| Compound | Symmetry | System | Theory | Remark | Result |
|---|---|---|---|---|---|
| tetragonal (P42/nmc) Hf0.5Zr0.5O2 with Y on 6.25% of the cation sites, Ge on 3.12% of the cation sites and compensating vacancies on 1.56% of the O sites | - | stress-free, one quasi-random Zr15Hf14Y2GeO63 cell | PBEsol | not checked against measurements | calculated band gap (counting any defect levels) 4.1 eV |
| SiH₄ adsorbate on the Si/Ti-terminated Ti₅Si₃(0001) facet | - | - | r2SCAN+rVV10//rev-vdW-DF2 | the same calculation in rev-vdW-DF2 missed its lab check on binding energies; run without spin, with rev-vdW-DF2's change with spin added; the program warned about an electronic state | harmonic free energy of adsorption at 10 Pa (200 °C) -1.39 eV; harmonic free energy of adsorption at 10 Pa (300 °C) -1.15 eV; harmonic free energy of adsorption at 10 Pa (400 °C) -0.90 eV |
| coherently strained Co on Ir(111) | - | 2 monolayers | r2SCAN+rVV10 | - | work function 4.39 eV; shortest distance from the first layer to substrate Ir 2.60 Å; Bader charge per atom of the first layer 0.23 e; magnitude of the top layer's Hirshfeld spin moment per atom 1.96 μB; top layer's d-band centre relative to the Fermi level -1.78 eV |
| lutetium-doped wurtzite AlN (16.7% of cation sites) | - | (0001) film at +2% biaxial strain, one quasi-random Al40Lu8N48 cell | r2SCAN+rVV10 | not checked against measurements | lattice constant a 3.271 Å; lattice constant c 4.959 Å |
| vacancy-compensated Sc-doped ZrO₂ in the antipolar Pbca structure, 6.25% Sc on cation sites, 1.56% V_O on O sites | - | clamped to the polar phase's (111) plane at +1% biaxial strain, in its own lowest orientation, one quasi-random Zr30Sc2O63 cell | LDA | not checked against measurements | energy relative to the polar Pca21 film -6.7 meV per formula unit |
| cleavage of fluorine from surface-bound NbF₅, with NbF₄ and F both staying adsorbed, on NbSi₂(10-12) terminated by silicon | - | - | RPBE//rev-vdW-DF2 | this method puts whole depositions too far uphill | reaction energy (each species adsorbed separately) -1.14 eV |
| β-Si₃N₄ | P6₃/m, #176 | Si antisite on the N site paired with H in an interstitial position, charge -1, spin 1/2, on the N site with 3 Si at a mean 1.74 Å, about C1 symmetry | DD-PBE0 on HSE06 geometries | this charge is never the stable one | net spin on all the H atoms 0.21 electrons; net spin on all the N atoms 0.22 electrons; net spin on all the Si atoms 0.58 electrons |
| amorphous SiOCN (hydrogen content 11 at.%, cell composition Si₄₀O₄₀N₁₈C₁₀H₁₄) | - | reaction Si-N + H2 → Si-H + H-N of one molecule with one Si-N bond, at one 1.73 Å bond picked for a low transition state, with the attacked Si bonded to 2 O, 1 N and 1 C, and the leaving N to 3 Si at angles of 107° and 135° to the bond | r2SCAN+rVV10 | the glass is a bond-switching model; the attacked bond doesn't fully break | calculated gap of the cell at Γ (in the product) 4.89 eV |
| indium atom replacing gallium in a free-standing GaSe monolayer | - | - | dielectric-dependent range-separated hybrid r2SCAN | the defect holds the carrier little better than the perfect sheet does; a charge is only barely stable; such values missed their lab check | transition level above valence band (0/-1) 3.70 eV; transition level below conduction band (0/-1) 0.04 eV; transition level relative to the vacuum level (0/-1) -3.09 eV |
| clean (100) surface of TiN | - | reaction MoCl5 → MoCl4* + Cl* at a full inhibitor layer of 1-hexyne (bound by BuCCH → C6H9* + ½ H2; 5.6 per nm²), less one molecule per cell,, 1.78 nm² cell | optB88-vdW//r2SCAN+rVV10 | not checked against measurements; from a constrained structure, not a true saddle; the inhibitors move aside, over an unknown barrier; the top may be a constrained point on the way into the layer | transition-state energy (relative to the separated reactants) -1.01 eV; shift of the transition-state energy by the inhibitor (inhibited less uninhibited surface, each at its best site) 4.05 eV |
| amorphous SiBCN with 8% H (modelled as Si28B24N54C8H10) | - | one HF molecule, at one cell's lowest site, centred 2.51 Å from the nearest atom of the undisturbed glass, closest contact H to N 1.53 Å | r2SCAN on r2SCAN+rVV10 geometries | not checked against measurements; the glass is a bond-switching model; for the intact gas, which may also react with the glass | solution energy (from the free gas, negative if bound) -0.76 eV |
| a-In–Ga–Zn–O with cation ratio In:Ga:Zn = 1:1:4 | - | O atom (bonded to 1 Ga and 3 Zn at 1.86 to 2.14 Å), defect-free, quenched sample 3 | LAK on r2SCAN geometries | such values missed their lab check; a learned potential made the glass | quadrupole coupling C_Q of ¹⁷O -2.32 MHz |
| H-doped 180° (010) domain wall (H on the O site) in the polar orthorhombic Pca2_1 phase of HfO₂ | - | with the tetragonal pattern kept and the polar layers in register, charge +1, defect at (0.25, 0.25, 0.25) of the non-polar parent's cell, 4-fold O site, one defect per 53 Å² of wall | r2SCAN+rVV10 | not checked against measurements; uncorrected for its images' field, which can attract the wall | binding energy to the wall (positive if they attract) 0.460 eV; size of its energy difference between the two domains 0.001 eV |
| reaction Ta(N(CH3)2)* + H* → Ta* + HN(CH3)2* on Si-terminated TaSi2(10-12) | - | - | optB88-vdW//rev-vdW-DF2 | the same calculation in rev-vdW-DF2 missed its lab check; the saddle is only one stage's, and another may be higher; DFT didn't follow the whole path | activation barrier from the separately adsorbed reactants 1.85 eV |
| gas-phase dissociation ZrCl(OMe)2 → ZrCl(OMe) + OCH3 | - | - | ωB97M-V//ωB97X-D3(BJ) | not checked against measurements; a ground state's spin is unsure | bond dissociation energy at 0 K 5.21 eV |
| pristine tungsten (110) substrate | - | C atom (in C5H15N2Si; bonded to 3 H and Si, and to W of the surface) of reacted SiMe2(NMe2)2 (split into C5H15N2Si (on W) and CH3 (on W)), coverage 0.88 per nm² | r2SCAN ΔSCF on r2SCAN+rVV10 geometries | not checked against measurements; other products may be lower | core-level C 1s binding-energy shift (relative to C bonded to 3 H and Si in gaseous SiMe2(NMe2)2, after adding the adsorbate-free surface's work function) -0.70 eV; initial-state part of the C 1s shift (relative to C bonded to 3 H and Si in gaseous SiMe2(NMe2)2, after adding the adsorbate-free surface's work function) 2.00 eV; final-state (screening) part of the C 1s shift (relative to C bonded to 3 H and Si in gaseous SiMe2(NMe2)2, after adding the adsorbate-free surface's work function) -2.70 eV |